Calculated properties

Ca5Ag2Ge (space group I4/mcm)
functional: r2SCAN meta-GGA
ε2^inter(0.5 eV): 86
ε2^inter(0.75 eV): 46
ε2^inter(1 eV): 25
ε2^inter(1.25 eV): 16
ε2^inter(1.5 eV): 14
ε2^inter(2 eV): 13

Ti3In (space group Pm-3n)
functional: r2SCAN meta-GGA
ε2^inter(0.5 eV): 82
ε2^inter(0.75 eV): 58
ε2^inter(1 eV): 45
ε2^inter(1.25 eV): 36
ε2^inter(1.5 eV): 27
ε2^inter(2 eV): 22

LaMg4Ir (space group Pmma)
functional: r2SCAN meta-GGA
ε2^inter(3 eV): 10
ε2^inter(5 eV): 5.0

Sr2Pd4InSb3 (space group P-4m2)
functional: r2SCAN meta-GGA
ε2^inter(0.5 eV): 56
ε2^inter(0.75 eV): 34
ε2^inter(1 eV): 21
ε2^inter(1.25 eV): 17
ε2^inter(1.5 eV): 16
ε2^inter(2 eV): 9.4

MoGa12Al6 (space group R-3)
functional: r2SCAN meta-GGA
ε2^inter(3 eV): 23
ε2^inter(5 eV): 5.3

Hf5Bi (space group Cmmm)
functional: r2SCAN meta-GGA
ε2^inter(0.5 eV): 72
ε2^inter(0.75 eV): 51
ε2^inter(1 eV): 38
ε2^inter(1.25 eV): 32
ε2^inter(1.5 eV): 26
ε2^inter(2 eV): 20

CuGaSe2 (space group P3m1)
functional: r2SCAN meta-GGA
ε2^inter(0.5 eV): 2.9
ε2^inter(0.75 eV): 2.1
ε2^inter(1 eV): 1.4
ε2^inter(1.25 eV): 1.8
ε2^inter(1.5 eV): 2.1
ε2^inter(2 eV): 3.9

Sc2MgIr4Ga (space group P4/mmm)
functional: r2SCAN meta-GGA
ε2^inter(0.5 eV): 9.5
ε2^inter(0.75 eV): 11
ε2^inter(1 eV): 16
ε2^inter(1.25 eV): 26
ε2^inter(1.5 eV): 32
ε2^inter(2 eV): 23

Y6Te2S (space group C2/m)
functional: r²SCAN+rVV10
ε2^inter(3 eV): 7.2
ε2^inter(5 eV): 7.3

LuFe2 (space group P63/mmc)
functional: r2SCAN meta-GGA
ε2^inter(0.5 eV): 56
ε2^inter(0.75 eV): 51
ε2^inter(1 eV): 40
ε2^inter(1.25 eV): 24
ε2^inter(1.5 eV): 23
ε2^inter(2 eV): 22

Y3Ru2Si3 (space group Cmcm)
functional: r2SCAN meta-GGA
ε2^inter(3 eV): 13
ε2^inter(5 eV): 8.2

MgAgGa14 (space group P4/mmm)
functional: r2SCAN meta-GGA
ε2^inter(3 eV): 6.0
ε2^inter(5 eV): 1.4

ScPtIn4 (space group Cmcm)
functional: r2SCAN meta-GGA
ε2^inter(0.5 eV): 72
ε2^inter(0.75 eV): 58
ε2^inter(1 eV): 38
ε2^inter(1.25 eV): 36
ε2^inter(1.5 eV): 32
ε2^inter(2 eV): 32

Mg2ZrTa3N6 (space group C2/m)
functional: r2SCAN meta-GGA
ε2^inter(0.5 eV): 11
ε2^inter(0.75 eV): 13
ε2^inter(1 eV): 34
ε2^inter(1.25 eV): 23
ε2^inter(1.5 eV): 19
ε2^inter(2 eV): 13

boron carbide (B13C2)
functional: r2SCAN meta-GGA
ε2^inter(0.5 eV): 36
ε2^inter(0.75 eV): 10
ε2^inter(1 eV): 3.7
ε2^inter(1.25 eV): 3.0
ε2^inter(1.5 eV): 2.7
ε2^inter(2 eV): 1.2

Y2RhCu3 (space group Fmmm)
functional: r2SCAN meta-GGA
ε2^inter(0.5 eV): 57
ε2^inter(0.75 eV): 50
ε2^inter(1 eV): 27
ε2^inter(1.25 eV): 21
ε2^inter(1.5 eV): 20
ε2^inter(2 eV): 20

CuAg2 (space group P4/nmm)
functional: r2SCAN meta-GGA
ε2^inter(3 eV): 3.6
ε2^inter(5 eV): 4.2

Ba2Au6SnSi (space group R-3m)
functional: r2SCAN meta-GGA
ε2^inter(0.5 eV): 64
ε2^inter(0.75 eV): 54
ε2^inter(1 eV): 31
ε2^inter(1.25 eV): 23
ε2^inter(1.5 eV): 21
ε2^inter(2 eV): 15

Sr2Rh3IrSn4 (space group P-4m2)
functional: r2SCAN meta-GGA
ε2^inter(0.5 eV): 93
ε2^inter(0.75 eV): 45
ε2^inter(1 eV): 40
ε2^inter(1.25 eV): 28
ε2^inter(1.5 eV): 20
ε2^inter(2 eV): 12

MgHfAgIn (space group P4mm)
functional: r2SCAN meta-GGA
ε2^inter(3 eV): 20
ε2^inter(5 eV): 4.4

CaCu3Ga5 (space group Cmcm)
functional: r2SCAN meta-GGA
ε2^inter(0.5 eV): 74
ε2^inter(0.75 eV): 53
ε2^inter(1 eV): 50
ε2^inter(1.25 eV): 39
ε2^inter(1.5 eV): 37
ε2^inter(2 eV): 29

AgIn5 (space group P4/mmm)
functional: r2SCAN meta-GGA
ε2^inter(3 eV): 4.3
ε2^inter(5 eV): 1.3

Ba2Pd6BSb (space group R-3m)
functional: r2SCAN meta-GGA
ε2^inter(3 eV): 7.9
ε2^inter(5 eV): 5.4

TaRhAu2 (space group I-4m2)
functional: r2SCAN meta-GGA
ε2^inter(0.5 eV): 37
ε2^inter(0.75 eV): 26
ε2^inter(1 eV): 24
ε2^inter(1.25 eV): 28
ε2^inter(1.5 eV): 23
ε2^inter(2 eV): 25